DFT results

## Al5InSb6 (P31m)
PBE+D4 results
remark: doubtful: it includes the strain energy of another functional's geometry
formation energy from the elements: -0.06 eV/atom

## zirconium oxide (Pca21), (100) slab, d_slab = 5.3 Å
AM05 results
ionization energy: 7.00 eV

## GaAl2N3 (Cm), neutral N vacancy (VN) (site 6 of 6), supercell size: 24 atoms
DFT-PBE results
remark: doubtful
net μ_spin per cell: 0.458 μ_B
largest single-site spin moment (m_max): 0.056 μ_B

## W2MoPtTe8 (Pm)
r2SCAN+D3(BJ) results
D_calc: 8.981 g/cm3
mean nearest-neighbour distance: 2.707 Å
unit-cell parameter a: 6.301 Å
b: 3.605 Å
lattice constant c: 13.74 Å
cell angle beta (conventional cell): 95.70 deg

## ordered Sn0.375Si0.125Ge0.5 (P-43m), Al incorporated on the Sn sublattice (AlSn), on 1 of 12 sublattice sites
DFT-PBE results
remark: doubtful
DOS near EF (about ±0.4 eV): 0.123 states/eV per atom

## Zn3PbSn2As3P3 (Pmm2)
DFT-PBEsol results
remark: doubtful: it includes the strain energy of another functional's geometry
alloy formation enthalpy from the P-4m2 parent compounds Zn3PbSn2P6 and Zn3PbSn2As6: 6.069 meV per atom

## K3Li3PAs (R3m), Sn incorporated on the As sublattice (SnAs), on 1 of 4 sublattice sites
DFT-PBEsol results
net μ_spin per cell: 1 μ_B
largest single-site spin moment (m_max): 0.253 μ_B

## ordered GaSe0.5S0.5, ultrathin sheet
DFT-PBE results
unit-cell parameter a: 3.731 Å
b: 6.462 Å
mean nearest-neighbour distance: 2.437 Å
out-of-plane distance between the outermost atoms: 4.751 Å
average bond length from Ga to its 4 closest atoms: 2.447 Å